First-principles data

Formula; Symmetry; Case; Theory; Remark; Result
BaLaAu₄ intermetallic; I-4m2; (100) slab, t_film = 6.3 Å; r²SCAN; doubtful; DOS near EF (about ±0.2 eV) 0.502 states/eV per atom
gold indium tin antimonide Au₂In₂SnSb; P-4m2; Pb_Sb, on 1 of 4 sublattice sites; r²SCAN; -; DOS near EF (about ±0.4 eV) 0.396 states/eV per atom
Tl2O; R-3m; neutral Tl vacancy (site 2 of 2), 24-atom cell; DD-RSH-CAM; -; "calculated energy of the lowest unoccupied state relative to the highest occupied state 0.189 eV; total spin magnetic moment of the cell 1 Bohr magnetons; largest single-site spin moment (m_max) 0.204 Bohr magnetons"
tantalum diarsenide; C2/m; Bi_As (8-fold site), on 1 of 32 sublattice sites; r²SCAN; -; "length of lattice vector a 9.418 Å; lattice parameter b 3.437 Å; unit-cell parameter c 7.820 Å; mean dopant-site bond length (CN = 8) 2.949 Å; relative change in mean atomic volume 1.112 %"
BaAg2SnS2Se2; C2; (100) surface, 4.1 Å film; mBEEF; -; ionization potential 5.95 eV
Pt5Ag4; I4/mmm; -; GGA-PBEsol; -; ΔHf 0.03 eV atom⁻¹
lanthanum tantalum nitride La₃Ta₂N₆; -; slab cut parallel to the (101) plane, approx. thickness 12 Å, V instead of the outermost Ta; GGA-PBEsol; -; DOS near EF (about ±0.2 eV) 0.228 states/eV per atom
EuCdSn intermetallic; P6₃mc; (10-10) slab, t_film = 16.9 Å; HISS; -; calculated energy gap 0.00 eV
cesium cobalt sulfide CsCoS₂; Immm; -; PBEsol+DMFT; -; "highest long-lived on-site d-electron moment in the paramagnetic (PM) phase 0.715 Bohr magnetons; largest unscreened (instantaneous) d-shell local moment 1.678 Bohr magnetons"
Y₄RuCu₃ intermetallic; P4/mmm; (110) slab, t_film = 4.8 Å; LDA; -; work function φ 2.69 eV
WMoS₃Se; Pmc2₁; Br_S (site 3 of 3), on 1 of 12 sublattice sites; rVV10; -; substitutional energy 1.48 eV
calcium rhodium copper antimonide Ca₂Rh₃CuSb₄; P-4m2; V_Sb⁰ (site 1 of 3), vs. pure elements, 30 atoms/cell; HSE06; doubtful: it includes the strain energy of another functional's geometry; formation energy E_f 2.04 eV
Ag2TeI4; I4/m; -; SCAN+rVV10; doubtful; orientationally averaged effective hole mass (harmonic average) 2.753 m0
Cu₂SbPS₆; Cm; -; HSE06; -; ΔHf -0.17 eV atom⁻¹
Nb₃V₄Sn₂ intermetallic; P-3m1; (11-20) slab, t_film = 9.0 Å; GGA-PBEsol; -; DOS near EF (about ±0.2 eV) 1.193 states/eV per atom
Fe₄CoAl₂ intermetallic; R-3m; Pb_Al, on 1 of 8 sublattice sites; r²SCAN; -; "DOS near EF (about ±0.4 eV) 0.640 states/eV per atom; spin polarization near the Fermi level -37.17 %; total spin magnetic moment of the cell 40.8 Bohr magnetons; largest single-site spin moment (m_max) 2.595 Bohr magnetons"
In2CrTeO8; Cmmm; (010) surface, 3.4 Å film; r2SCAN+rVV10; -; EA 6.12 eV
Ca₂IrSn₈ intermetallic; P4/mmm; Y_Ca, on 1 of 8 sublattice sites; optB88-vdW; doubtful: it includes the strain energy of another functional's geometry; substitutional energy 0.16 eV
rock-salt scandium monosulfide; -; Mg_Sc, on 1 of 16 sublattice sites; r2SCAN+SOC; -; DOS near EF (about ±0.4 eV) 0.476 states/eV per atom
Sr₃CaPd₄Cu₂Ge₆; Cm; -; HSE06; -; ΔHf -0.65 eV atom⁻¹
PtNi₂ intermetallic; -; slab cut parallel to the (001) plane, approx. thickness 11 Å, Co instead of the outermost Ni; r²SCAN; -; "DOS near EF (about ±0.2 eV) 0.973 states/eV per atom; spin polarization near the Fermi level -78.44 %; largest single-site spin moment (m_max) 2.241 Bohr magnetons"
gallium aluminum selenide GaAlSe₃; C2/m; nanosheet, 1 ML; rev-vdW-DF2; -; ionization potential 6.27 eV
rubidium tin arsenide Rb₂SnAs₂; Ibam; Ge_As, on 1 of 12 sublattice sites; HSE06; -; "length of lattice vector a 7.546 Å; lattice parameter b 14.15 Å; unit-cell parameter c 6.994 Å; mean dopant-site bond length (CN = 2) 2.700 Å; relative change in mean atomic volume 0.654 %"
Ti₄CuAl intermetallic; P4/mmm; Al_Cu⁰, 24-atom supercell; GGA-PBEsol; -; DOS near EF (about ±0.4 eV) 0.997 states/eV per atom
epsilon1-copper germanide; -; -; r2SCAN+D3(BJ); doubtful: it includes the strain energy of another functional's geometry; ΔHf 0.00 eV atom⁻¹
scandium niobium germanide ScNbGe; P4/nmm; (001) slab, t_film = 14.8 Å; HSE06; doubtful: it includes the strain energy of another functional's geometry; surface energy per unit area 1.12 J m⁻²
beta-lead dioxide; P4₂/mnm; (110) slab, t_film = 3.5 Å; HSE06; doubtful; work function φ 6.71 eV
Cu₂SbTe₃; Cc; (010) slab, t_film = 7.3 Å; r²SCAN; -; "mean nearest-neighbour (NN) spacing 2.558 Å; height difference between the highest and lowest nuclei in the film 4.871 Å; closest atom–atom distance 2.491 Å"
MgPt7; Fm-3m; -; OFR2; -; DOS near EF (about ±0.4 eV) 1.028 states/eV per atom
Mg₃Y₃RhAgAu; P-6; -; TM; -; DOS near EF (about ±0.4 eV) 0.755 states/eV per atom
CuGePS; R3m; (11-20) slab, t_film = 3.7 Å; HISS; -; calculated Eg^dir 2.399 eV
Zr₂AgIn intermetallic; P4/mmm; (110) slab, t_film = 4.4 Å; GGA-PBEsol; -; surface energy per unit area 1.54 J m⁻²